Simulation summary

Cs2NpBr6 in Fm-3m; PBEsol+SOC (remark: not the ground state; doubtful: the moment doesn't fit the electron count, so bands are partly filled on this k-mesh); largest local magnetic moment (spin contribution): 2.785 μ_B; largest single-atom μ_orb (magnitude): 3.263 μ_B
rhombohedral C1 Si7 Sn2 in R3m; PET-OMAD-S (machine-learned potential); VRH shear modulus G: 41.63 GPa; VRH Young's modulus: 107.2 GPa; single-crystal elastic constant C11: 145.9 GPa; single-crystal elastic constant C12: 52.25 GPa; single-crystal elastic constant C13: 46.93 GPa; single-crystal elastic constant C33: 172.0 GPa
orthorhombic Au1 Ca1 Sr2 in Pnma, (001) facet, 10.7 Å film; MS-PBEl; E_vac − E_F: 2.44 eV
trigonal Ge2 La1 Ni2 Zr1 in P3̄m1, (112̄0) facet, 8.3 Å film; DFT-r2SCAN; calculated band gap E_g: 0.00 eV